Calculated properties

RPBE predicts that Mo replacing Cu at the (101)[010] STGB in θ-CuAl2 (Γ = 1/0.92 atoms/nm²) (remark: not checked against measurements; a lower structure of the clean boundary exists; the solute relaxes over 1 Å off that site) has a segregation energy at the most stable site, relative to a substitutional site in bulk CuAl2 (negative = favorable segregation) of -0.01 eV.